crystal  symmetry  case  method  result
Mo2ZnN  P63mc  -  r²SCAN  shear modulus G 94 GPa; Young modulus 245 GPa
FePaO4  I4_1/amd, No. 141  -  r2SCAN+U  shear modulus G 55 GPa; Young modulus 152 GPa
Mg4Ti4B6O5  P-3m1, No. 164  -  GGA-PBE  shear modulus G 150 GPa; Young modulus 359 GPa
SrThB4C4  P4/m, No. 83  non-spin-polarized  r²SCAN  shear modulus G 123 GPa; Young modulus 297 GPa
TcOs  P-6m2  -  r²SCAN  shear modulus G 230 GPa; Young modulus 574 GPa
Na3BiO4  C2/m, No. 12  -  r²SCAN  shear modulus G 48.1 GPa
MgB4  Pnma, No. 62  -  GGA-PBE  shear modulus G 113 GPa; Young modulus 274 GPa
C14 Laves phase LuRe2  -  -  r²SCAN  shear modulus G 70.8 GPa; Young modulus 192 GPa
Tl2Pt3Se2S2  P2/m, No. 10  -  r2SCAN+rVV10  shear modulus G 18.5 GPa; Young modulus 50.7 GPa
stannite-type Cu2CdSnTe4  -  -  r2SCAN+rVV10  shear modulus G 20 GPa; Young modulus 54 GPa
W2Co2NiSi  Cmcm  -  r²SCAN  shear modulus G 148 GPa; Young modulus 375 GPa
WNiSi  Cmcm, No. 63  -  r²SCAN  shear modulus G 156.4 GPa; Young modulus 398 GPa
CaBeGe  P4/nmm  -  GGA-PBE  shear modulus G 43 GPa; Young modulus 104 GPa
ScRh2Sn2  P-3m1, No. 164  -  r²SCAN  shear modulus G 57 GPa; Young modulus 150 GPa
BaIn2  Imma  -  r²SCAN  shear modulus G 25 GPa; Young modulus 60 GPa
Nb2RuB2  P4/mbm, No. 127  -  r²SCAN  shear modulus G 169 GPa; Young modulus 422 GPa